DFT results

[RPBE//rev-vdW-DF2] elementary step RuO3(OH)* + * → RuO3* + OH* on Ru(10-11) (remark: a bond is so stretched that an adsorbate may be little more than its pieces): ETS − EIS, with the adsorbed reactant as initial state = 0.39 eV
[RPBE//rev-vdW-DF2] reaction MoHCp(CO)3* → MoHCp(CO)2* + CO* on Mo(110) (remark: it probably has a faster way to split): ETS − EIS, with the adsorbed reactant as initial state = 0.01 eV, ETS − E(gas-phase reactant) = -2.88 eV